{"compound": "ordered In₀.₅Ga₀.₅As", "space_group": "Cm, No. 8", "system": "-3% biaxial strain in the (001) plane, other dimensions held", "method": "PET-MAD-S 1.6 (machine-learned potential)", "energy relative to the unstrained cell [meV/atom]": 21.29, "mean in-plane stress, positive in tension [GPa]": -4.749}
{"compound": "SnSi5C6", "space_group": "P3m1", "system": "-1% uniaxial strain along [0001]", "method": "PET-OMat-S (machine-learned potential)", "energy relative to the unstrained cell [meV/atom]": 1.695, "uniaxial stress, positive in tension [GPa]": -4.827}
{"compound": "Y2GeO5", "space_group": "C2/c", "system": "-0.8% biaxial strain in the (001) plane", "method": "PET-OMAD-S (machine-learned potential)", "energy relative to the unstrained cell [meV/atom]": 1.153, "mean in-plane stress, positive in tension [GPa]": -1.672}
{"compound": "Fe2CoNi", "space_group": "P4/mmm", "system": "+4.5% shear strain between [001] and [100]", "method": "PET-OMat-S (machine-learned potential)", "energy relative to the unstrained cell [meV/atom]": 7.373, "shear stress [GPa]": 4.585}
{"compound": "Pd₃Co₃FeMn", "space_group": "P4mm, No. 99", "system": "+1.6% biaxial strain in the (001) plane, other dimensions held", "method": "MACE-MPA-0 (machine-learned potential)", "energy relative to the unstrained cell [meV/atom]": 6.471, "mean in-plane stress, positive in tension [GPa]": 4.676}
{"compound": "AlB2-type NbB₂", "system": "-2% uniaxial strain along [0001]", "method": "SevenNet-l3i5 (machine-learned potential)", "energy relative to the unstrained cell [meV/atom]": 3.757, "uniaxial stress, positive in tension [GPa]": -6.539}
{"compound": "ordered Mg₀.₃₇₅Zn₀.₆₂₅S₀.₅Se₀.₅", "space_group": "Pm, No. 6", "system": "+0.75% uniaxial strain along [010]", "method": "MACE-MPA-0 (machine-learned potential)", "energy relative to the unstrained cell [meV/atom]": 0.264, "uniaxial stress, positive in tension [GPa]": 0.483}
{"compound": "skutterudite Ru₄LaP₁₂", "system": "-2.4% biaxial strain in the (111) plane", "method": "PET-OMAD-S (machine-learned potential)", "energy relative to the unstrained cell [meV/atom]": 19.10, "mean in-plane stress, positive in tension [GPa]": -8.607}
{"compound": "wolframite WNiO₄", "system": "+1.2% uniaxial strain along [100]", "method": "CHGNet 0.3.0 (machine-learned potential)", "energy relative to the unstrained cell [meV/atom]": 0.498, "uniaxial stress, positive in tension [GPa]": 1.207}
{"compound": "SiC", "space_group": "Pmm2, No. 25", "system": "+2.4% biaxial strain in the (010) plane, other dimensions held", "method": "SevenNet-0 (machine-learned potential)", "energy relative to the unstrained cell [meV/atom]": 12.03, "mean in-plane stress, positive in tension [GPa]": 7.285}
{"compound": "fergusonite NbLaO₄", "system": "-1.5% biaxial strain in the (001) plane", "method": "DFT-PBEsol", "energy relative to the unstrained cell [meV/atom]": 3.365, "mean in-plane stress, positive in tension [GPa]": -2.571}
{"compound": "TaBiCs₄F₁₂", "space_group": "P-3m1, No. 164", "system": "-2% uniaxial strain along [1-100]", "method": "SevenNet-0+D3(BJ) (machine-learned potential)", "energy relative to the unstrained cell [meV/atom]": 0.496, "uniaxial stress, positive in tension [GPa]": -0.362}
{"compound": "ordered Sc₀.₅In₀.₅N", "space_group": "P4/mmm, No. 123", "system": "+3.38% shear strain between [100] and [001]", "method": "DFT-PBEsol", "energy relative to the unstrained cell [meV/atom]": 5.493, "shear stress [GPa]": 4.369}
{"compound": "L12 PdCu3", "space_group": "Pm-3m", "system": "+2% biaxial strain in the (111) plane", "method": "PET-OMAD-S (machine-learned potential)", "energy relative to the unstrained cell [meV/atom]": 8.533, "mean in-plane stress, positive in tension [GPa]": 5.259}
{"compound": "Mo₂WNbTa₂", "space_group": "Cmm2, No. 35", "system": "-0.5% biaxial strain in the (100) plane", "method": "SevenNet-l3i5 (machine-learned potential)", "energy relative to the unstrained cell [meV/atom]": 0.609, "mean in-plane stress, positive in tension [GPa]": -1.158}
{"compound": "MnSe", "space_group": "R-3m, No. 166", "system": "-0.75% biaxial strain in the (0001) plane", "method": "PET-OMat-S (machine-learned potential)", "energy relative to the unstrained cell [meV/atom]": 0.681, "mean in-plane stress, positive in tension [GPa]": -0.717}
{"compound": "ordered Sn₀.₅Ge₀.₅O₂", "space_group": "P-42₁m, No. 113", "system": "+4.5% shear strain between [001] and [110]", "method": "rigid-ion Morse (force field)", "energy relative to the unstrained cell [meV/atom]": 9.442, "shear stress [GPa]": 6.330}
{"compound": "Hg₃SSeTe", "space_group": "P3m1, No. 156", "system": "+1.6% biaxial strain in the (0001) plane, other dimensions held", "method": "revPBE", "energy relative to the unstrained cell [meV/atom]": 4.547, "mean in-plane stress, positive in tension [GPa]": 1.384}
{"compound": "In2Ga5As7", "space_group": "R3m", "system": "-1% biaxial strain in the (0001) plane", "method": "PET-OMAD-S (machine-learned potential)", "energy relative to the unstrained cell [meV/atom]": 2.104, "mean in-plane stress, positive in tension [GPa]": -1.359}
{"compound": "SnGe₁₃", "space_group": "Cm, No. 8", "system": "-3% biaxial strain in the (010) plane, other dimensions held", "method": "GFN1-xTB (tight binding)", "energy relative to the unstrained cell [meV/atom]": 23.45, "mean in-plane stress, positive in tension [GPa]": -5.262}
{"compound": "BaHgPb", "space_group": "C2/m", "system": "+3% biaxial strain in the (001) plane", "method": "SevenNet-0 (machine-learned potential)", "energy relative to the unstrained cell [meV/atom]": 6.618, "mean in-plane stress, positive in tension [GPa]": 0.970}
{"compound": "Pb4SSeTe2", "space_group": "P2/m", "system": "+1.8% shear strain between [100] and [010]", "method": "DFT (LDA)", "energy relative to the unstrained cell [meV/atom]": 1.010, "shear stress [GPa]": 0.624}
{"compound": "ZrRuN2", "space_group": "R-3m", "system": "-1% biaxial strain in the (0001) plane", "method": "DFT-PBE", "energy relative to the unstrained cell [meV/atom]": 4.322, "mean in-plane stress, positive in tension [GPa]": -6.465}
{"compound": "GeBi2Te4", "space_group": "R3m", "system": "+3% biaxial strain in the (0001) plane, other dimensions held", "method": "optB88-vdW", "energy relative to the unstrained cell [meV/atom]": 15.19, "mean in-plane stress, positive in tension [GPa]": 2.172}